DFT results

crystal & case & method & remark & Gibbs energy barrier at 25 °C (largest rise from the reactants or any minimum reached first) [kJ/mol] & log10 of the Eyring rate per bond in s⁻¹ (25 °C, 1 mol/L of etchant) \\
\hline
cleavage of the Si–N bond of the silicon nitride cluster model Si(NH$_2$)$_3$-NH$_2$ by HF in aqueous solution & no additional explicit waters, 1 M etchant, associative pathway & PBE0-D3(BJ)/SMD//B3LYP-D4 & this method missed its lab check; ωB97M-V's Si-N barriers are far below those from measured etch rates & 43.5 & 5.2 \\